GAM gives LuTaO4 (I41/a) a hole conductivity effective mass (directional harmonic mean) of 2.086 m0.

PBEsol predicts that SrTl (Pm-3m) (constrained to the SrCd lattice) has a near-Fermi-level density of states (DOS, window half-width ≈ 0.2 eV) of 0.572 states/eV per atom and an average band velocity magnitude at EF of 7.598 10⁵ m/s.

PBEsol predicts that Hf2ZrTiN4 (P-6m2) has a lowest zone-center optical phonon frequency (negative if imaginary) of 89.59 1/cm, a phonon contribution to the basal-plane electrical resistivity at 300 K of 30.34 μΩ cm, a phonon-limited resistivity along the c axis at 300 K of 10.49 μΩ cm, an EPC constant λ of 0.363 and an electron mean free path (EMFP) at 300 K of 8.554 nm.

SevenNet-0 (machine-learned potential) predicts that Ba5MgS6 (C2/m) has a formation energy from the elements of -1.93 eV/atom.

PET-OMAD-S (machine-learned potential) predicts that La3Au3SbP2H3 (R3) has a Hill shear modulus of 39.44 GPa, an isotropic Young's modulus in the Voigt–Reuss–Hill (VRH) scheme of 101.8 GPa, a single-crystal elastic constant C11 of 157.4 GPa, a single-crystal elastic constant C12 of 67.53 GPa, a single-crystal elastic constant C13 of 50.93 GPa and a single-crystal elastic constant C33 of 99.48 GPa.

revTPSS predicts that RuPdAl2 (Fm-3m) has a formation energy from the elements of -0.80 eV/atom.

r2SCAN+SOC predicts that Y3In2Al (P4/mmm) has a formation energy from the elements of -0.57 eV/atom.

HSE06 gives CoSbTe (P213) a computed bandgap of 0.86 eV.

HSE06 predicts that LaNiO2 (P4/mmm) (-1.6% equibiaxial strain in (001)) (remark: doubtful) has an E_strain of 8.927 meV/atom and a direction-averaged in-plane stress σip (positive for tension) of -6.223 GPa.

HSE06 gives Ti5Nb (P6/mmm) a mean atomic volume of 17.2 Å^3/atom.

PBEsol predicts that kotulskite (PdTe) (P63/mmc) (+1.2% uniaxial strain along [1-100]) has a near-Fermi-level density of states (DOS, window half-width ≈ 0.2 eV) of 0.509 states/eV per atom, an average band velocity magnitude at EF of 5.860 10⁵ m/s, an E_strain of 0.600 meV/atom and an applied uniaxial stress (σ > 0 for tension) of 0.777 GPa.

HSE06 gives LiThNSe (R-3m) (+4.5% shear strain between [11-20] and [1-100]) (remark: without LO-TO splitting) a highest-frequency Γ mode without LO–TO splitting of 579 1/cm.

HSE06 gives SnGeS4 (I-4) (+4.5% biaxial strain in the (100) plane) a computed minimum direct band gap of 3.256 eV.

PBEsol gives CuHg2GaTeSe2S (P1) a bulk elastic modulus of 58 GPa.

PET-OMAD-S (machine-learned potential) gives Ba2La2AgAuSe2Te4 (Amm2) a lowest zone-center optical phonon frequency (negative if imaginary) of 28.71 1/cm.

AM05 predicts that Sr2CaNi3Si6 (C2/m) (remark: doubtful: it includes the strain energy of another functional's geometry) has a formation energy from the elements of -0.60 eV/atom.